DFT results

nickel disilicide (No. 225), under uniaxial strain of +2.4% in the [001] direction | r2SCAN meta-GGA | theoretical band gap 0.00 eV